DFT-r2SCAN run on NaScS2 (space group R-3m, rhombohedral), at T = 600 K finished: lattice contribution to the thermal conductivity parallel to a = 3.6 W/(m·K), phonon thermal conductivity along b = 3.6 W/(m·K), lattice thermal conductivity along the c axis = 1.5 W/(m·K)
r2SCAN+U and HSE06 run on Co4B6O13 (space group I-43m) finished: wavenumber of the most intense infrared band = 909 cm^-1, band strength A of the most intense IR absorption = 12325 km/mol, sum of infrared (IR) band intensities = 20196 km/mol, highest longitudinal-optic (LO) polar mode frequency = 1177 cm^-1
DFT-r2SCAN run on BaSrTi2N4 (space group P4mm) finished: phonon cutoff frequency = 836 cm^-1, ωLO,max at Γ = 836 cm^-1, average phonon frequency = 336 cm^-1, Debye temp. (from avg. phonon frequency) = 645 K, width of the widest forbidden frequency range between phonon bands = 23 cm^-1, vibrational zero-point energy = 62.5 meV per atom
r2SCAN+rVV10 run on Ag2ScAlTe4 (space group I-4), at 300 K finished: lattice contribution to the thermal conductivity = 0.65 W/(m·K), κ_lat without phonon-isotope scattering = 0.65 W/(m·K), phonon thermal conductivity for a grain size of 100 nm = 0.49 W/(m·K), phonon thermal diffusivity = 0.52 mm²/s, volumetric heat capacity at constant volume = 1.24 MJ/(m³ K), heat-capacity-weighted anharmonic linewidth (% of frequency) = 5.0
HSE06 + spin-orbit coupling run on half-Heusler ZrNiGe (space group F-43m, cubic), p-type transport finished: Seebeck coefficient S at T = 300 K and doping concentration 1e+18 cm⁻³ = 597 uV/K, Seebeck coefficient S at T = 300 K and doping concentration 1e+19 cm⁻³ = 399 uV/K, Seebeck coefficient S at T = 300 K and doping concentration 1e+20 cm⁻³ = 207 uV/K, Seebeck coefficient S at T = 300 K and doping concentration 1e+21 cm⁻³ = 60 uV/K
r2SCAN+rVV10 and r2SCAN run on Cs3SbO3 (space group P213, cubic) finished: Raman shift of the strongest line = 591 cm^-1, area percentage of the strongest Raman peak = 34, Raman efficiency of the strongest peak = 130 ×10⁻⁹ per cm per sr, Raman efficiency (total) = 380 ×10⁻⁹ per cm per sr, average high-frequency dielectric constant ε∞ = 3.27
DFT-r2SCAN run on hexagonal BaTcO3, at T = 300 K finished: κL along a in a single 100 nm grain = 3.8 W/(m·K), lattice thermal conductivity κL of an individual 100 nm crystallite along the b axis = 3.8 W/(m·K), lattice contribution to the thermal conductivity along c within one grain of size 100 nm = 3.5 W/(m·K)
r2SCAN + spin-orbit coupling run on Sr5As4 (space group Cmce, orthorhombic), p-type transport (remark: The undoped crystal's own electrons and holes change the coefficient by 10 μV/K or more up to 10¹⁸ per cm³ at 600 K and up to 10¹⁹ at 900 K, and the second set's often at heavier doping and lower temperature too. Those values hang on the gap, and on giving electrons and holes the same relaxation time. r2SCAN usually makes a gap too narrow. HSE06 gives these bands a gap of 1.03 eV) finished: Seebeck coefficient S at T = 900 K and doping concentration 1e+18 cm⁻³ = 21 uV/K, Seebeck coefficient S at T = 900 K and doping concentration 1e+19 cm⁻³ = 248 uV/K, Seebeck coefficient S at T = 900 K and doping concentration 1e+20 cm⁻³ = 242 uV/K, Seebeck coefficient S at T = 900 K and doping concentration 1e+21 cm⁻³ = 67 uV/K